Formula	Symmetry	System	Functional	Remark	Result
Ba4Sr5Ir	I4/mmm	neutral Ir interstitial, 30-atom cell, from the pure elements	vdW-DF-cx	doubtful: it includes the strain energy of another functional's geometry	formation energy -0.06 eV
Zn₂Mo₃O₈	P6₃mc	molybdenum-site lead (Pb_Mo), 1 in 6	r2SCAN meta-GGA	doubtful: the cells may differ in a second way, such as a distortion that only some of them made, so their differences needn't come from the stated change	ΔE_sub 5.15 eV
ordered Sn₀.₅Si₁.₅GeC	Pm	-	r2SCAN meta-GGA	-	a-axis lattice constant 6.278 Å; b-axis lattice constant 3.604 Å; lattice parameter c 12.00 Å
TaSn₂S₄Se₂	C2/m	two-dimensional structure, 2 layers	r2SCAN+D3(BJ)-ATM	-	theoretical band-gap energy 0.00 eV